Calculated properties

crystal & symmetry & system & method & remark & result \\
\hline
α-Al2O3 & R-3c, no. 167 & Ru interstitial (Ru_i), overall spin moment 1 μB when the defect charge is +3, 0 μB when it is +2, metastable arrangement when it is +3 & r2SCAN & such values missed their lab check & emission bandwidth at 0 K for electron capture by a center of charge +3 0.73 eV \\
adsorbed AlH3(N(CH3)3) on Ni(111) & - & - & RPBE//rev-vdW-DF2 & the same calculation in rev-vdW-DF2 missed its lab check on binding energies & G_ads (harmonic), 10 Pa, 200 °C -0.47 eV; G_ads (harmonic), 10 Pa, 300 °C -0.21 eV; G_ads (harmonic), 10 Pa, 400 °C 0.05 eV \\
O interstitial in an amorphous Ga-Zn mixed oxide (Ga:Zn = 1:5 by moles of metal) & - & site forming a peroxide in charge state 0, one O bonded to Ga (1.94 Å) and two Zn (2.05 and 2.23 Å), the other to two Zn (1.97 and 2.14 Å) & HISS & a learned potential made the glass; not checked against measurements, and a related check on crystals missed; a single hole may be bound too weakly; one site in one model; a lower form of another sort isn't counted & correlation energy U including structural relaxation -0.41 eV \\
an isolated pair of neutral Fe and Hf atoms & - & lowest electronic state found, classical scattering by the repulsive part of the potential, by centre-of-mass energy & scalar-relativistic PBE0 & not checked against measurements & MTCS at 100 eV 3.78 Å²; MTCS at 300 eV 2.53 Å²; MTCS at 1000 eV 1.50 Å²; MTCS at 3000 eV 0.837 Å² \\